Calculated properties

## tetragonal Mg2ZrPd9 [P4/mmm]
DFT (r2SCAN) results
avg. Bader charge (Mg): 1.61 e
avg. Bader charge (Zr): 1.82 e
avg. Bader charge (Pd): -0.56 e